We ran DFT (r2SCAN) on HfZn2Al3 (Cmmm) and found that its shear modulus is 68.3 GPa, its Young's modulus is 168 GPa, its Poisson ratio is 0.23, its density is 6.74 g/cm³, its hydrostatic bulk modulus is 105 GPa and its universal anisotropy index is 0.27.

When Au₂SnTe (P2₁/m, monoclinic) is calculated with r2SCAN+rVV10, the mean Bader charge (Au) is -0.38 e, the mean Bader charge (Sn) is 0.79 e and the mean Bader charge (Te) is -0.03 e.

When ZnMn₂O₄ (Fddd, orthorhombic) is calculated with r2SCAN+U, the mean Bader basin volume (Zn) is 10.8 Å³, the mean Bader basin volume (Mn) is 7.9 Å³ and the mean Bader basin volume (O) is 12.3 Å³.

We ran DFT (r2SCAN) on Fe2RuZnN (P4/mmm) and found that its field gradient Vzz (Fe) is -9.06 ×10²¹ V/m², its field gradient's asymmetry (Fe) is 0.41, its field gradient Vzz (Ru) is 1.52 ×10²¹ V/m², its field gradient's asymmetry (Ru) is 0.00, its quadrupole coupling size (Ru) is 16.9 MHz and its highest NQR line (Ru) is 5.07 MHz.